Task: estimate the r2SCAN+rVV10 result for the reaction SiMe3(NMe2) → SiMe3* + NMe2* (dissociative adsorption) on β-Si3N4(0001) without adsorbates (1.50 nm² cell).
Answer: ZPE correction to the adsorption energy of the unreacted adsorbed state 0.00 eV and change in the product's energy relative to the separated reactants on including ZPE 0.01 eV

Task: estimate the r2SCAN+rVV10 result for the etch step *Ti + *OH + HF(g) → *Ti-F + H2O(g) (HF turning OH into H2O, with its F going to Ti; once the site has reacted with 1 HF) on bare tetragonal SrTiO3(001), TiO2-ended (1.21 nm² cell).
Answer: ZPE correction to the adsorption energy before reaction 0.06 eV and ZPVE correction to ΔE_rxn (separated products relative to separated reactants) 0.00 eV

Q: What does r2SCAN+rVV10 give for the reaction O-H* + Hf(NEtMe)4 → O-Hf(NEtMe)3* + HNEtMe (first ligand exchange) on Ge(100)-(2×1), OH + H on every dimer, non-alternating (all OH on the same side of the dimer row) (1.28 nm² cell) (remark: crowded by its periodic images)?
A: The ZPE correction to the adsorption energy of the unreacted adsorbed state is 0.01 eV.

Q: What does r2SCAN+rVV10 give for the ligand transfer F* + Hhfac → hfac* + HF, which hands hfac to a top Mg atom (originally bonded to 5 F) on MgF2 (110) (1.58 nm² cell)?
A: The ZPE correction to the adsorption energy before reaction is -0.03 eV.

Task: estimate the r2SCAN+rVV10 result for the etch step CH3Cl(g) → CH3 (on 1 Ti) + Cl (on 1 Ti) (CH3Cl breaking its C-Cl bond) on bare C54-TiSi2(001) (1.57 nm² cell) (remark: the surface is metastable, as it has a lower form).
Answer: ZPE correction to the adsorption energy before reaction 0.03 eV and zero-point correction to ΔEr, infinitely separated reactants to product -0.08 eV

Task: estimate the r2SCAN+rVV10 result for the reaction O-AlMe(OiPr)* + O3 → O-AlMe(OCMe2-OOOH)* (oxidant's insertion; following O-H* + AlMe2(OiPr) → O-AlMe(OiPr)* + CH4; the grafted Al is bonded to one O and one OH of the surface) on low-cristobalite SiO2(101) with 4.9 single silanol groups per square nanometre (1.63 nm² cell).
Answer: ZPE correction to the adsorption energy of the unreacted adsorbed state 0.03 eV

Q: What does r2SCAN+rVV10 give for the reaction N-H* + HfCl4 → N-HfCl3* + HCl (first ligand exchange) on aminated monoclinic HfO2(001), with 3.8 bridging NH2 and 3.8 bridging OH per nm² (1.06 nm² cell)?
A: The ZPE correction to the adsorption energy of the unreacted adsorbed state is 0.03 eV.

Task: estimate the r2SCAN+rVV10 result for the reaction N-H* + Sn(NMe2)4 → N-Sn(NMe2)3* + HNMe2 (first ligand exchange) on AlN(10-10), with one NH2 on each top Al and one H on each top N (0.93 nm² cell).
Answer: ZPE correction to the adsorption energy of the unreacted adsorbed state 0.01 eV and ZPE(separated products) − ZPE(separated reactants) 0.06 eV

Q: What does r2SCAN+rVV10 give for the etch step *TiCl2 + HCl(g) → *TiCl2-Cl + H (on 1 O) (HCl splitting its H-Cl bond) on (110)-oriented rutile TiO2 whose chlorinated surface holds 2.6 terminal and 2.6 bridging Cl ligands per square nanometre (at a site where one Ti atom starts bonded to O at 1.83, O at 1.84, O at 1.96, O at 2.01, Cl at 2.47, Cl at 2.50 Å, 1.15 nm² cell) (remark: includes the strain of a crowded layer; sensitive to the slab's thickness)?
A: The ZPE correction to the adsorption energy before reaction is 0.04 eV.

Task: estimate the r2SCAN+rVV10 result for the ligand transfer Cl* + H(Me2amd) → Me2amd* + HCl (Me2amd = N,N'-dimethylacetamidinate), which hands Me2amd to a top Mg atom (originally bonded to 5 Cl) on MgCl2 (10-14) (1.56 nm² cell).
Answer: ZPE correction to the adsorption energy before reaction 0.06 eV

Q: What does r2SCAN+rVV10 give for the reaction O-H* + SiMe3(NMe2) → O-SiMe3* + HNMe2 (first ligand exchange) on hydroxyl-terminated α-Al2O3(0001), 15.3 bridging OH per nm² (1.37 nm² cell)?
A: The ZPE correction to the adsorption energy of the unreacted adsorbed state is 0.00 eV and the ZPE(separated products) − ZPE(separated reactants) is 0.02 eV.

Task: estimate the r2SCAN+rVV10 result for the etch step *MgF + HF(g) → *MgF-F + H (on 1 O) (HF splitting its H-F bond; once the site has reacted with 1 HF) on (100) face of MgO with no preadsorbed species (1.41 nm² cell).
Answer: zero-point energy correction to the adsorption energy prior to reaction 0.08 eV

Task: estimate the r2SCAN+rVV10 result for the etch step (*Si)2(*SiH)Si(OH) + HBr(g) → (*Si)(*SiH)SiBr(OH) + *SiH (HBr breaking the Si-Si back bond) on Si(100)-(2×1) slab, one OH plus one H per dimer, every OH on the same row side (1.18 nm² cell).
Answer: ZPE correction to the adsorption energy before reaction 0.04 eV and zero-point correction to ΔEr, infinitely separated reactants to product 0.08 eV

Q: What does r2SCAN+rVV10 give for the etch step CCl4(g) → CCl3 (on 1 Ga and 1 O) + Cl (on 2 Zn) (CCl4 breaking its C-Cl bond) on amorphous InGaZnO4 with an unpassivated surface (1.16 nm² cell) (remark: one patch of a glass that a learned potential made)?
A: The ZPE correction to the adsorption energy before reaction is 0.02 eV and the zero-point correction to ΔEr, infinitely separated reactants to product is 0.04 eV.

Q: What does r2SCAN+rVV10 give for the etch step NF3(g) → F (on 3 Ag) + NF2 (near the surface, with no covalent bond to it) (NF3 breaking its N-F bond) on bare Ag(111) (1.15 nm² cell)?
A: The ZPE correction to the adsorption energy before reaction is 0.01 eV.

Task: estimate the r2SCAN+rVV10 result for the etch step *Ga + *OH + HF(g) → *Ga-F + H2O(g) (HF turning OH into H2O) on GaN(0001), with OH on three in four of the top Ga atoms and H2O on the rest (1.05 nm² cell) (remark: the polar slab has an unscreened field; the surface is metastable, as it has a lower form).
Answer: ZPE correction to the adsorption energy before reaction 0.07 eV and ZPVE correction to ΔE_rxn (separated products relative to separated reactants) 0.00 eV

Q: What does r2SCAN+rVV10 give for the reaction N2(g) → N2* (addition to dangling bonds; one N atom bonds to each site) at two neighbouring atoms of a step's edge (bare C and bare C) on stepped 4H-SiC(0001) surface with bilayer steps, H-terminated except at the reaction site (2.62 nm² cell)?
A: The ZPE correction to the adsorption energy of the unreacted adsorbed state is 0.01 eV and the change in the product's energy relative to the separated reactants on including ZPE is 0.10 eV.

Task: estimate the r2SCAN+rVV10 result for the ligand transfer F* + Sn(acac)2 → acac* + SnF(acac), which hands acac to a top Zn atom (originally bonded to 4 F and 1 O) on fluorinated hexagonal wurtzite (P6_3mc) ZnO(10-10) with 11.9 F/nm² (1.34 nm² cell) (remark: the surface is metastable, as it has a lower form).
Answer: ZPE correction to the adsorption energy before reaction 0 eV

Task: estimate the r2SCAN+rVV10 result for the etch step HCl(g) → Cl (on 3 Pt) + H (on 1 Pt) (HCl breaking its H-Cl bond) on pristine Pt(111) surface (1.07 nm² cell) (remark: its electronic state is in doubt).
Answer: ZPE correction to the adsorption energy before reaction 0.02 eV and zero-point correction to ΔEr, infinitely separated reactants to product 0.04 eV

Q: What does r2SCAN+rVV10 give for the reaction MoO2Cl2 → MoO2Cl* + Cl* (dissociative adsorption) on pristine Cu(110) surface (1.08 nm² cell)?
A: The ZPE correction to the adsorption energy of the unreacted adsorbed state is 0.00 eV and the change in the product's energy relative to the separated reactants on including ZPE is 0.00 eV.

Q: What does r2SCAN+rVV10 give for the reaction Mg(C5H5)2(g) → MgC5H5* + C5H5* (dissociative adsorption; MgC5H5 goes to the P atom and C5H5 to the In atom) at two bonded surface atoms (bare In and bare P) on InP(110) clean surface (1.47 nm² cell)?
A: The ZPE correction to the adsorption energy of the unreacted adsorbed state is 0.00 eV and the change in the product's energy relative to the separated reactants on including ZPE is -0.02 eV.

Task: estimate the r2SCAN+rVV10 result for the ligand transfer F* + Hhfac → hfac* + HF, which hands hfac to the added Zr atom (originally bonded to 6 F) on β-ZrF4(100) + 1 ZrF4 unit (1.54 nm² cell).
Answer: ZPE correction to the adsorption energy before reaction 0.01 eV and ZPVE correction to ΔE_rxn (separated products relative to separated reactants) -0.10 eV

Q: What does r2SCAN+rVV10 give for the etch step (*O)SiF3 + HF(g) → *OH + SiF4(g) (HF breaking the last Si-O back bond; once the site has reacted with 2 HF; the site also has a dative bond to *NH2) on amorphous Si2N2O with surface concentrations [NH2] = 1.7 nm⁻², [OH] = 3.4 nm⁻² and [NH] = 3.4 nm⁻² (at the Si that starts bonded to F at 1.64, F at 1.64, F at 1.67, N at 1.75 and O at 1.77 Å, whose 1.77 Å bond breaks, 1.18 nm² cell) (remark: one patch of a glass that a learned potential made; one site of one small amorphous model; the reference surface relaxed to a lower form; the surface is metastable, as it has a lower form)?
A: The zero-point energy correction to the adsorption energy prior to reaction is 0.08 eV.

Q: What does r2SCAN+rVV10 give for the reaction Hf(NMe2)4 → Hf(NMe2)3* + NMe2* (dissociative adsorption) on pristine Mo(110) surface (1.12 nm² cell)?
A: The ZPE correction to the adsorption energy of the unreacted adsorbed state is -0.01 eV and the change in the product's energy relative to the separated reactants on including ZPE is -0.02 eV.

Q: What does r2SCAN+rVV10 give for the reaction O-H* + SnI4 → O-SnI3* + HI (first ligand exchange) on hydroxylated rutile-SnO2(110) carrying 4.7 terminal OH nm⁻² and 4.7 bridging OH nm⁻² (1.29 nm² cell) (remark: sensitive to the slab's thickness)?
A: The ZPE correction to the adsorption energy of the unreacted adsorbed state is 0.01 eV.

Task: estimate the r2SCAN+rVV10 result for the reaction O-H* + HfCl4 → O-HfCl3* + HCl (first ligand exchange) on bixbyite Y2O3(111) ALD starting surface with 3.1 bridging hydroxyls (OH) per nm² (1.94 nm² cell).
Answer: ZPE correction to the adsorption energy of the unreacted adsorbed state 0.05 eV